Simulation summary

formula	symmetry	system	theory	remark	result
aqueous species Zr(OH)₃(H₂O)₃⁺	-	distorted octahedral, S = 0	B3LYP-D4/C-PCM with no outer waters	-	O–H distance for the bond involving the most positive hydrogen atom 0.971 Å; zero-point vibrational energy 281.1 kJ mol⁻¹; coordination number of zirconium 6
α-cristobalite SiO2(101) with 2.4 OSiMe3 and 2.4 OH per nm²	-	C atom (in a molecule with no bond to the surface; bonded to 3 H and C; 1.4 Å below the adsorbate-free surface's top heavy atom) of intact adsorbed acetylacetone (enol), coverage 0.61 per nm²	PBEsol ΔSCF on r²SCAN+rVV10 geometries	its lab check passed, but had no case like this; one of several forms of this termination; at best metastable, as a reacted form is lower	binding energy Eb of the carbon 1s level with respect to the vacuum level of the surface without adsorbates (calibrated to one measured line) 289.66 eV
CH₃C(CH)O adsorbed on the Si-terminated CoSi₂(111) surface	-	-	RPBE//rev-vdW-DF2	the same calculation in rev-vdW-DF2 missed its lab check	E_f [CH₄(g)/H₂O(g)/H₂(g) reference] 3.33 eV
reaction CH2OH* → CH2* + OH* on Si/Ti-terminated C54-TiSi2(131) (axes a < b < c)	-	-	r²SCAN+rVV10//rev-vdW-DF2	not checked against measurements	ΔE of reaction with adsorbates at infinite separation -1.63 eV
HCl adsorbed on bare Si(111), with adatoms and rest atoms (2×2)	-	molecularly adsorbed at 0.65 per nm²	r²SCAN+rVV10	at best metastable, as a reacted form is lower in r2SCAN+rVV10	closest bonding distance of adsorbate H to surface Si 2.05 Å; largest-magnitude change in Cl-H bond length on adsorption (signed) 0.117 Å
wurtzite ZnO with Na on 8.33% of the cation sites and Ga on 8.33% of the cation sites	-	stress-free, one quasi-random Zn40Na4Ga4O48 cell	DFT (LDA)	not checked against measurements	longitudinal sound velocity v33^D 6.24 km s⁻¹
gaseous BMe2Br	-	name: bromodimethylborane	r²SCAN-D4//ωB97X-D3(BJ)	this method's mean absolute error is over its lab check's limit	vertical ionization potential 9.94 eV
Ru(0001) (clean surface)	-	reaction Hf(NMe2)4 → Hf(NMe2)3* + NMe2* (Hf(NMe2)4 = tetrakis(dimethylamido)hafnium) at a full inhibitor layer of butylphosphonic acid (bound by BuPO3H2 → PC4H10O3* + ½ H2; 5.7 per nm²), 1.57 nm² supercell	optB88-vdW//r²SCAN+rVV10	not checked against measurements; a structure isn't fully relaxed; a surface atom is drawn up, over an unknown barrier; from a constrained structure, not a true saddle; the reference layer relaxed to a lower form	ETS relative to the separated reactants 5.15 eV; activation energy from the adsorbed state 6.00 eV; change in transition-state energy on inhibition, inhibited minus uninhibited, most favourable site on each surface 7.71 eV
an isolated pair of neutral Ca and Zn atoms	-	lowest electronic state found, spin-unrestricted	scalar-relativistic r²SCAN	-	twice the total spin projection (2S_z) at 0.5 Å 2; twice the total spin projection (2S_z) at 0.6 Å 2; twice the total spin projection (2S_z) at 0.7 Å 2; twice the total spin projection (2S_z) at 0.8 Å 2; twice the total spin projection (2S_z) at 0.9 Å 2; twice the total spin projection (2S_z) at 1 Å 2
hydroxylated α-Al2O3(0001), with 15.3 bridging OH per nm²	-	reaction O-H* + SiHCl3 → O-SiHCl2* + HCl (first ligand exchange), 1.37 nm² cell	rev-vdW-DF2//r²SCAN+rVV10	r2SCAN+rVV10 missed its lab check on barriers	activation barrier relative to the adsorbed state 0.52 eV; ETS relative to separated reactants 0.12 eV; effective energy barrier including the desorption step (largest climb from any state to any later state) 0.63 eV
uncovered amorphous HfO₂ surface	-	etch step *HfF3 + HF(g) → *HfF3-F + H (on 1 O) (HF splitting its H-F bond; once the site has reacted with 3 HF), 1.19 nm² surface cell	HSE06-D3(BJ)//r²SCAN+rVV10	not checked against measurements; a higher saddle may lie on the way; a lower path may exist; one patch of a glass that a learned potential made; other bonds change too; the product isn't quite the equation's	reverse activation barrier, Ea,rev 0.69 eV
ZnInGaO4	R3m	B on Zn's site, ordered model, charge +1, no free-carrier scattering, 1e20 defects/cm³, averaged over directions	r²SCAN + T-matrix and Boltzmann transport	this method missed its lab check on dopants that give free carriers; the defect's scattering is probably a little low; the real, disordered material conducts heat much less well; probably a little high, from the phonon mesh	decrease in the lattice contribution to the thermal conductivity at 300 K 20 %; increase in inverse thermal conductivity at 300 K 10 m K/kW
interstitial Cl in amorphous In-Ga-Zn oxide (In:Ga:Zn = 1:2:1)	-	at a site where it rests at charge -1 as a chloride ion, with Cl bonded to Zn at 2.31 Å, In at 2.96 Å, In at 2.99 Å, Fermi level at the conduction band minimum, against ½Cl2	DFT (r2SCAN)	a learned potential made the glass; not checked against measurements; one site in one model	formation energy in charge state -1 -1.77 eV
SiBr adsorbed on Mo(110)	-	-	optB88-vdW//rev-vdW-DF2	the same calculation in rev-vdW-DF2 missed its lab check	E_f [SiH₄(g)/HBr(g)/H₂(g) reference] -2.44 eV
amorphous InGaZnO_x (In/Ga/Zn molar ratio 3/1/1)	-	O atom (of a hydroxyl; neighbours In at 2.24 Å (which has 5 O), In at 2.33 Å (6 O), In at 2.37 Å (6 O), Zn at 2.49 Å (5 O); H at 0.972 Å; 0.97 Å from the defect) at interstitial H (charge +1; as a hydroxyl; nearest metals Zn at 2.5 Å, In at 2.7 Å, Zn at 2.7 Å, In at 2.8 Å and Zn at 2.8 Å), broadening = 1 eV, energy calibrated to expt. ZnO peak	r²SCAN with a full core hole	such values missed their lab check; a learned potential made the glass	photon energy at which the O K-edge absorption cross section first reaches 0.25 Mb 533.41 eV; center of mass of the O K-edge XAS spectrum between 528 and 548 eV 539.07 eV; energy position of peak 1 of 2 in the O K-edge X-ray absorption near-edge structure 535.3 eV; O K-edge absorption peak energy (2nd of 2 peaks) 538.7 eV
aqueous species MnCl(OH)(H₂O)₄⁺	-	octahedral geometry, quintet state	ωB97M-V/SMD//B3LYP-D4 with no outer waters	-	ε_HOMO -10.579 eV; orbital energy of the possibly diffuse LUMO -1.541 eV; Gibbs energy of solvation in a continuum solvent -345.0 kJ mol⁻¹; electric dipole moment with respect to the center of mass 8.73 D